Simulation summary

Crystal  Space group  System  Functional  Remark  Result  observed
clean W(110)  -  reaction C2H3O2* → C2H3O* + O* at a full inhibitor layer of acetic acid (bound by AcOH → C2H3O2* + ½ H2; 7.4 per nm²), 1.48 nm² supercell  optB88-vdW//r²SCAN+rVV10  r2SCAN+rVV10 missed its lab check on layers' densities and losses  activation barrier 2.17 eV  -
Si-I  -  cadmium at an interstitial site (Cd_i), charge +1, spin 1/2, about Td symmetry, nucleus: Si with 4 Si at 2.35 to 2.36 Å, 4.72 Å from the atom with the most spin, mean of 4 alike  r²SCAN on HSE06 geometries  this charge is never the stable one; probably depends on the cell's size  net spin on the atom (in its Voronoi cell) 0.003 electrons  -
CoSi  P213, cubic  randomly distributed substitutional C on Si sites, concentration 6% on the silicon sublattice, 3.1 per 100 sites overall  DFT (PBEsol)  -  shortest distance from C to the nearest C 2.71 Å; shortest distance from C to the nearest Si 2.32 Å; shortest distance from C to the nearest Co 1.86 Å; shortest distance from Si to the nearest Si 2.61 Å; shortest distance from Si to the nearest Co 2.20 Å; shortest distance from Co to the nearest Co 2.36 Å  -
cubic ZnSe  -  substitutional aluminum impurity at the zinc site (Al_Zn)  r²SCAN with HSE06 band edges + a hydrogenic model with r²SCAN's band mass  the host's gap may be too narrow; this method missed its lab check  transition level above valence band (+1/0) 2.40 eV; transition level below conduction band (+1/0) 0.02 eV  ZnSe (F-43m): defect level below the conduction band 25.6 meV (for Al, donor), defect level below the conduction band 26.3 meV (for Al, donor, Zn site)
gas-phase dissociation InCl2(NMe2) → InCl(NMe2) + Cl  -  -  ωB97M-V//ωB97X-D3(BJ)  not checked against measurements  bond dissociation energy at 0 K 3.74 eV  -
3C-SiC (F-43m) with P on 1.56% of the C sites (7.6×10²⁰ cm⁻³)  -  periodic array of neutral dopants, at the undoped r2SCAN lattice, no spin-orbit coupling  HSE06 on r²SCAN geometries  not checked against measurements  Fermi level above the conduction band edge (undoped host with as many electrons in jellium) 0.436 eV  -
isolated neutral N–Ca atom pair  -  lowest-energy state found, zero impact parameter, as a function of c.m. collision energy  scalar-relativistic CCSD(T)  not checked against measurements; less sure, as one determinant describes the pair poorly  distance of closest approach (at 30 eV) 0.958 Å  -
3C-GaP  -  phosphorus vacancy (V_P), charge -2, spin 1/2, about C2 symmetry, nucleus: P with 4 Ga at 2.34 to 2.39 Å, 4.49 Å from the atom with the most spin, mean of 2 alike  HSE06 hybrid DFT  this charge is never the stable one  net spin on the atom (in its Voronoi cell) 0.025 electrons; net s spin on the atom (in its PAW sphere) 0.003 electrons; net p spin on the atom (in its PAW sphere) 0.011 electrons; net d spin on the atom (in its PAW sphere) 0.001 electrons  -
NH3* → NH2* + H* on Ru(0001) already carrying 2.0 × 10¹⁴ CH2CHCHCH2/cm²  -  surface cell area 1.02 nm²  r²SCAN+rVV10//rev-vdW-DF2  the same calculation in rev-vdW-DF2 missed its lab check on clean surfaces' barriers  activation barrier from the adsorbed reactant 1.07 eV; reverse activation barrier from the separately adsorbed products 1.52 eV; energy of the transition state less that on the clean surface, both relative to the gas 0.29 eV  -
rhombohedral (R3m) InGaZnO4 in which 1.56% of the O is replaced by H ([H] = 7.7×10²⁰ cm⁻³)  -  crystal with Ga and Zn in separate layers, periodic array of neutral dopants, site beside 1 Ga and 3 Zn, at the undoped r2SCAN lattice, no spin-orbit coupling  TASK on r²SCAN geometries  not checked against measurements  Fermi level above the conduction band edge (undoped host with as many electrons in rigid bands) 0.918 eV; density of states at the Fermi level (undoped host with as many electrons in rigid bands) 1.5e+21 per eV per cm³  -
NiAl  Pm-3m  free-standing 0.47 nm diameter [110] nanowire, 6 atoms per repeat, as Al3Ni3  PBEsol on rescaled r²SCAN geometries  not checked against measurements  excess energy over the bulk crystal (0 K) 1.617 eV/atom; excess energy per nominal surface area (0 K) 2.60 J/m²  -
NbAs  I41md, tetragonal  freestanding (100) thin film (t = 0.69 nm), 4 ML thick  PBEsol on rescaled r²SCAN geometries  a slightly lower magnetic state may exist  density of states at the Fermi level 0.903 states/(eV atom)  -